crystal  case  theory  remark  result
uncoated rutile-phase GeO2(110)  ordered monolayer of the thiol C8H18S (R-SH → RS* + H*, R = octyl, H* on a surface anion)  r2SCAN+rVV10 on rev-vdW-DF2 geometries  not checked against measurements; sensitive to the slab's thickness; a small difference, which magnifies errors  differential reaction energy per molecule from 2.80 to 3.74 molecules/nm² (negative = favorable) -1.4 eV
uncoated rutile-phase TiO2(110)  ordered monolayer of the carboxylic acid C12H24O2 (R-COOH → RCOO* + H*, R = undecyl, H* on a surface anion)  r2SCAN+rVV10 on rev-vdW-DF2 geometries  not checked against measurements; sensitive to the slab's thickness; a small difference, which magnifies errors; at one density or more, not every molecule is bonded to the surface; at one density or more, protons moved, so the layer isn't quite the equation's product  differential reaction energy per molecule from 3.49 to 5.23 molecules/nm² (negative = favorable) -1.7 eV
uncoated rutile-phase SnO2(110)  ordered monolayer of the carboxylic acid C12H24O3 (R-COOH → RCOO* + H*, R = 11-hydroxyundecyl, H* on a surface anion)  rev-vdW-DF2  not checked against measurements; sensitive to the slab's thickness; a small difference, which magnifies errors; at one density or more, not every molecule is bonded to the surface; at one density or more, protons moved, so the layer isn't quite the equation's product  differential reaction energy per molecule from 3.11 to 4.66 molecules/nm² (negative = favorable) -1.9 eV
bare Pt(111) surface  ordered monolayer of the carboxylic acid C8H8O2 (R-COOH → RCOO* + ½ H2, R = benzyl)  rev-vdW-DF2  not checked against measurements; a small difference, which magnifies errors  differential reaction energy per molecule from 3.75 to 4.28 molecules/nm² (negative = favorable) 0.5 eV; differential reaction energy per molecule from 4.28 to 5.00 molecules/nm² (negative = favorable) 0.3 eV
bare tetragonal SrTiO3(001), TiO2-ended  ordered monolayer of the thiol C18H38S (R-SH → RS* + H*, R = octadecyl, H* on a surface anion)  r2SCAN+rVV10 on rev-vdW-DF2 geometries  not checked against measurements; a small difference, which magnifies errors; at one density or more, protons moved, so the layer isn't quite the equation's product  differential reaction energy per molecule from 3.30 to 4.95 molecules/nm² (negative = favorable) -2.7 eV
bare AlN(10-10)  ordered monolayer of the thiol C12H10S (R-SH → RS* + H*, R = biphenyl-4-yl, H* on a surface anion)  r2SCAN+rVV10 on rev-vdW-DF2 geometries  not checked against measurements; a small difference, which magnifies errors  differential reaction energy per molecule from 2.59 to 3.24 molecules/nm² (negative = favorable) -4.0 eV; differential reaction energy per molecule from 3.24 to 4.32 molecules/nm² (negative = favorable) -3.4 eV
bare Al(111)  ordered monolayer of C6H6O (R-OH → RO* + ½ H2, R = phenyl)  BEEF-vdW on rev-vdW-DF2 geometries  not checked against measurements; a thicker slab binds a little more weakly; a small difference, which magnifies errors  differential reaction energy per molecule from 3.63 to 4.15 molecules/nm² (negative = favorable) -1.4 eV; differential reaction energy per molecule from 4.15 to 4.84 molecules/nm² (negative = favorable) -1.1 eV
bare RuAl(110) surface  ordered monolayer of the sulfonic acid C4H10O3S (R-SO3H → RSO3* + ½ H2, R = butyl)  rev-vdW-DF2  not checked against measurements; r2SCAN+rVV10's magnetism here may be an artefact; a small difference, which magnifies errors  differential reaction energy per molecule from 3.19 to 3.99 molecules/nm² (negative = favorable) -1.8 eV
bare Nb(110)  ordered monolayer of the phosphonic acid C6H7O3P (R-PO(OH)2 → RPO3H* + ½ H2, R = phenyl)  optB88-vdW on rev-vdW-DF2 geometries  not checked against measurements; a small difference, which magnifies errors; at one density or more, a packing that reacted further is lower, so the layer may not last  differential reaction energy per molecule from 4.34 to 5.21 molecules/nm² (negative = favorable) -0.3 eV
bare Ti(0001) surface  ordered monolayer of the carboxylic acid C11H5F17O2 (R-COOH → RCOO* + ½ H2, R = 1H,1H,2H,2H-perfluorodecyl)  optB88-vdW on rev-vdW-DF2 geometries  not checked against measurements; r2SCAN+rVV10's magnetism here may be an artefact; a small difference, which magnifies errors; at one density or more, a carboxylate has bent over, and binds through its carbon too; at one density or more, without spin, though the layer may be magnetic  differential reaction energy per molecule from 2.25 to 2.69 molecules/nm² (negative = favorable) -6.6 eV; differential reaction energy per molecule from 2.69 to 3.37 molecules/nm² (negative = favorable) -5.9 eV
bare GaN(10-10) surface  ordered monolayer of the carboxylic acid C13H10O2 (R-COOH → RCOO* + H*, R = biphenyl-4-yl, H* on a surface anion)  r2SCAN+rVV10 on rev-vdW-DF2 geometries  not checked against measurements; a small difference, which magnifies errors  differential reaction energy per molecule from 2.43 to 3.04 molecules/nm² (negative = favorable) -4.9 eV; differential reaction energy per molecule from 3.04 to 4.06 molecules/nm² (negative = favorable) -3.0 eV
bare NiAl(110) surface  ordered monolayer of the phosphonic acid C6H7O3P (R-PO(OH)2 → RPO3H* + ½ H2, R = phenyl)  r2SCAN+rVV10 on rev-vdW-DF2 geometries  not checked against measurements; a small difference, which magnifies errors  differential reaction energy per molecule from 3.46 to 4.33 molecules/nm² (negative = favorable) -2.7 eV
4H-SiC(0001), with one OH on each top Si atom  ordered monolayer of the aminosilane C10H12F5NSi (O-H* + R-SiMe2(NMe2) → O-SiMe2R* + HNMe2, R = pentafluorophenyl)  optB88-vdW on rev-vdW-DF2 geometries  not checked against measurements; on the hexagonally stacked one of this polytype's two terraces; a small difference, which magnifies errors  differential reaction energy per molecule from 2.04 to 2.44 molecules/nm² (negative = favorable) 2.6 eV; differential reaction energy per molecule from 2.44 to 3.05 molecules/nm² (negative = favorable) 0.6 eV
bare Mo2N(001) in its β phase  ordered monolayer of the thiol C12H26S (R-SH → RS* + ½ H2, R = dodecyl)  r2SCAN+rVV10 on rev-vdW-DF2 geometries  not checked against measurements; r2SCAN+rVV10's magnetism here may be an artefact; the uncoated surface has a lower, rebuilt form; a small difference, which magnifies errors  differential reaction energy per molecule from 3.69 to 5.54 molecules/nm² (negative = favorable) -2.9 eV
bare MgO(100)  ordered monolayer of the carboxylic acid C13H26O2 (R-COOH → RCOO* + H*, R = dodecyl, H* on a surface anion)  r2SCAN+rVV10 on rev-vdW-DF2 geometries  not checked against measurements; a small difference, which magnifies errors  differential reaction energy per molecule from 3.25 to 3.79 molecules/nm² (negative = favorable) -2.6 eV; differential reaction energy per molecule from 3.79 to 4.55 molecules/nm² (negative = favorable) -3.2 eV